Calculated properties

MgCd₂Hg₂Te₅ in #44 was studied in r²SCAN, where its calculated minimum direct band gap equals 0.697 eV.